{"formula": "MFM capacitor at V = 0 (film: Pca21 Hf₀.₅Zr₀.₅O₂ (001), both electrodes: Mo (110))", "case": "8 cation planes thick, ordered alloy, bcc Mo strained to fit the film, abrupt single-domain model, polarization counted from cubic fluorite, with Nb in place of all the outermost cations and 1/2 O added for each outermost cation at its top interface, polarized away from the top interface", "xc": "r2SCAN+rVV10", "remark": "not checked against measurements", "shift of the top interface's electron barrier from the stoichiometric interface's [eV]": 0.45}
{"formula": "shorted SrRuO₃(001)/BaTiO₃(001)/SrRuO₃(001) MFM stack (tetragonal P4mm ferroelectric, RuO₂ electrode termination)", "case": "17 cation planes thick, ending in BaO, cubic perovskite SrRuO3 strained to fit the film, abrupt single-domain model, with Pb in place of all the outermost cations at its top interface, polarized toward the top interface", "xc": "TASK on r2SCAN+rVV10 geometries", "remark": "not checked against measurements; sensitive to spin; sensitive to spin in the reference capacitor", "shift of the top interface's electron barrier from the stoichiometric interface's [eV]": 0.06}